Calculated properties

Formula; Symmetry; System; Functional; Remark; Result
Cu4 Ni2 Y1; I4/mmm; -; HSE; without LO-TO splitting; highest zone-center phonon 267 cm-1
CdZnSSe; P3m1; -2.4% biaxial strain in the (0001) plane, other dimensions held; PET-MAD-S 1.6 (machine-learned potential); -; lowest optical phonon at the zone centre (negative if imaginary) 23.70 cm⁻¹
N4 Sc3 Ti1; Cmmm; -; revTPSS; -; density of states within about 0.2 eV of the Fermi level 0.179 states/eV per atom
In1 K1 Se1; Cmcm; -; PET-OMat-S (machine-learned potential); -; volume 30.3 Å³/atom
Ca3 F8 Hg1; Pm-3m; -; GGA-PBEsol; -; bulk modulus 91 GPa
Ga3AlAsSb3; Pmm2; -; GGA-PBEsol; -; "transverse speed of sound in a polycrystal 2.522 km/s; elastic Debye temperature 277.7 K"
Bi2 Sc3 Se1; Immm; -; PET-OMAD-S (machine-learned potential); without LO-TO splitting; highest zone-center phonon 226 cm-1
C1 Si5; Imm2; -; r²SCAN; -; density of states within about 0.4 eV of the Fermi level 0.053 states/eV per atom
Hf1 Mg1 Pt1 Zn1; F-43m; under 15 GPa; HSE; -; computed band gap 0.00 eV
Cu5Al3; Cmmm; -; HSE; doubtful: it includes the strain energy of another functional's geometry; formation energy -0.20 eV/atom
C2 In2 Ti1 V3; P3m1; -; PET-MAD-S 1.6 (machine-learned potential); -; bulk modulus 132 GPa
Ca4H6BrCl; C2/m; +1.5% biaxial strain in the (010) plane; r²SCAN; -; "energy relative to the unstrained cell 1.717 meV/atom; mean in-plane stress, positive in tension 1.218 GPa"
Ca1 Sn1 Zn1; C2/m; -; optB88-vdW; -; density of states within about 0.2 eV of the Fermi level 0.368 states/eV per atom
Ge1 Pb2 S2 Se1; I4/mmm; -; PET-MAD-S 1.6 (machine-learned potential); -; formation energy -0.49 eV/atom
CsTaTeO6; P312; -; RPA@r2SCAN; -; formation energy -2.05 eV/atom
Rb2ZnF6; Fm-3m; on the lattice of Rb2HgF6; MS-PBEl; doubtful: a missing or small moment may come from starting with too little spin, or none; density of states within about 0.2 eV of the Fermi level 1.183 states/eV per atom
Al2 Cu1 Li1 Se4; I-42m; -; MS2; doubtful: it includes the strain energy of another functional's geometry; formation energy -0.89 eV/atom
MgAgP; P4/nmm; -; r²SCAN; -; "density 5.115 g/cm³; mean distance to the nearest neighbour 2.617 Å; lattice constant a 3.959 Å; lattice constant c 6.760 Å; mean distance from the P site to its 9 nearest neighbours 2.756 Å"
ordered Mg0.5Cd0.5S0.5Se0.5; P3m1; under 6 GPa; GW (G0W0 from PBE); -; computed smallest direct gap 3.209 eV
As2 Cs2 K2 Zn1; R-3m; -; GGA-PBEsol; -; volume 39.6 Å³/atom
Si2 Sn1; P4/nmm; -; MACE-MPA-0 (machine-learned potential); -; volume 24.6 Å³/atom
Mg1 Ti2 Zr1; P4mm; -; HSE; doubtful: it includes the strain energy of another functional's geometry; formation energy 0.05 eV/atom
Au1 Zn1; P4/nmm; -; r²SCAN; -; density of states within about 0.4 eV of the Fermi level 0.307 states/eV per atom
La1 Ni4 Pd1; Cmmm; -; GGA-PBEsol; -; bulk modulus 152 GPa